Compound & Space group & Case & Functional & Remark & Result \\
\hline
Ag$_{4}$TeSe$_{2}$S$_{3}$ & No. 12 & - & LAK & - & 589 nm reflectivity 30.09 %; real refractive index (589 nm) 2.793; imaginary part of the refractive index at 589 nm 1.262; real refractive index (193 nm) 1.223; imaginary part of the refractive index at 193 nm 1.519 \\
cadmium mercury sulfide CdHg$_{2}$S$_{3}$ & No. 5 & Ga$_{\mathrm{Hg}}$ defect, 1 in 8 & HSE06+D3(BJ) & doubtful: it includes the strain energy of another functional's geometry & substitution energy E$_{sub}$ 0.23 eV \\
CdI2-type titanium ditelluride & - & Co$_{\mathrm{Ti}}$ defect, 1 in 9 & optB88-vdW & - & D(E) averaged from about 0.4 eV below to about 0.4 eV above E$_{F}$ 0.553 states/eV per atom \\
niobium gallium carbide MAX phase & - & - & TASK & - & D(E) averaged from about 0.4 eV below to about 0.4 eV above E$_{F}$ 0.366 states/eV per atom \\
Zr-Au compound Zr$_{3}$Au & No. 123 & Ni$_{\mathrm{Au}}$ defect, 1 in 8 & WC & - & D(E) averaged from about 0.4 eV below to about 0.4 eV above E$_{F}$ 0.870 states/eV per atom \\
Ti-Al compound TiAl$_{8}$ & No. 139 & - & GGA-PBEsol & - & elastic constant C$_{33}$ 146.7 GPa; elastic constant C$_{44}$ 27.23 GPa; Poisson's ratio ν$_{H}$ in the Hill approximation 0.398; aggregate compressional wave velocity V$_{P}$ 6.287 km s⁻¹; transverse elastic wave velocity in the polycrystal 2.590 km s⁻¹; Debye temperature derived from elastic moduli 345.8 K \\
aluminum nitride & No. 216 & Co$_{\mathrm{Al}}$ defect, 3.7% Co & HSE06 & - & calculated E$_{LUMO}$ − E$_{HOMO}$ 2.141 eV; total magnetic moment per cell 4 Bohr magnetons; maximum local spin moment 2.930 Bohr magnetons \\
YbIn & Pm-3m & - & HISS & - & D(E) averaged from about 0.4 eV below to about 0.4 eV above E$_{F}$ 0.392 states/eV per atom \\
vanadium gallium oxide VGa$_{2}$O$_{4}$ & No. 74 & - & AM05 & - & D(E) averaged from about 0.4 eV below to about 0.4 eV above E$_{F}$ 0.368 states/eV per atom; maximum local spin moment 2.256 Bohr magnetons \\
Cd6Se5Te & P31m & - & r²SCAN & - & calculated VBM–CBM gap 1.04 eV \\
W-Pt-Ni compound WPtNi$_{2}$ & No. 119 & neutral Ni$_{\mathrm{Pt}}$ defect, 36-atom cell & HSE06 & - & D(E) averaged from about 0.4 eV below to about 0.4 eV above E$_{F}$ 0.462 states/eV per atom \\
TaSiC$_{2}$ & No. 8 & (010) surface plane, 8.1 Å film & HSE06 & - & D(E) averaged from about 0.2 eV below to about 0.2 eV above E$_{F}$ 0.259 states/eV per atom \\
Ru-Ni-Al compound RuNi$_{4}$Al$_{5}$ & No. 83 & - & SCAN+rVV10 & doubtful: it includes the strain energy of another functional's geometry & ΔH$_{f}$ -0.81 eV per atom \\
niobium indium gallium boride Nb$_{4}$InGaB$_{2}$ & No. 187 & Ge$_{\mathrm{In}}$ defect, 1 in 4 & r²SCAN & - & D(E) averaged from about 0.4 eV below to about 0.4 eV above E$_{F}$ 0.316 states/eV per atom \\
Sr-Ga-Al compound SrGa$_{2}$Al$_{6}$ & No. 123 & neutral Al$_{\mathrm{Ga}}$ defect, 36-atom cell, from the pure elements & rMS-RPBEl & doubtful: it includes the strain energy of another functional's geometry & ΔE$_{f}$ 0.48 eV \\
hafnium telluride HfTe$_{4}$ & No. 124 & - & HSE06 & - & ΔH$_{f}$ -0.61 eV per atom \\